Simulation summary

MACE-MPA-0 (machine-learned potential) predicts that La3FeBi (R3m) (+2% biaxial strain in the (0001) plane, other dimensions held) has a total energy per atom referenced to zero strain of 8.515 meV atom⁻¹ and an avg. in-plane stress (+ = tension) of 2.195 GPa.
r2SCAN meta-GGA predicts that trigonal In4P3As (P3m1) (+0.8% uniaxial strain along [0001]) has a total energy per atom referenced to zero strain of 0.606 meV atom⁻¹ and a uniaxial stress (tension positive) of 0.918 GPa.
PET-OMat-S (machine-learned potential) predicts that Al2B4N3P3 (C222) (+3% uniaxial strain along [100], other dimensions held) has a total energy per atom referenced to zero strain of 10.83 meV atom⁻¹ and a uniaxial stress (tension positive) of 11.03 GPa.
rigid-ion Morse (force field) predicts that ZnO (zinc monoxide) (+1.2% biaxial strain in the (10-10) plane) has a total energy per atom referenced to zero strain of 1.661 meV atom⁻¹ and an avg. in-plane stress (+ = tension) of 1.910 GPa.
r2SCAN+rVV10+SOC gives monoclinic Tl2Pb2S3 (C2/m) (+2% biaxial strain in the (001) plane) a total energy per atom referenced to zero strain of 4.531 meV atom⁻¹ and an avg. in-plane stress (+ = tension) of 1.327 GPa.
SevenNet-l3i5 (machine-learned potential) predicts that RuO2 (P42/mnm) (-1.5% biaxial strain in the (110) plane) has a total energy per atom referenced to zero strain of 8.720 meV atom⁻¹ and an avg. in-plane stress (+ = tension) of -8.738 GPa.
r2SCAN+D3(BJ) predicts that rhombohedral perovskite potassium metaniobate (+2% biaxial strain in the (11-20) plane, other dimensions held) has a total energy per atom referenced to zero strain of 9.113 meV atom⁻¹ and an avg. in-plane stress (+ = tension) of 5.277 GPa.
r2SCAN meta-GGA gives monoclinic CdN6 (C2) (-1.2% uniaxial strain along [100]) a total energy per atom referenced to zero strain of 0.210 meV atom⁻¹ and a uniaxial stress (tension positive) of -0.365 GPa.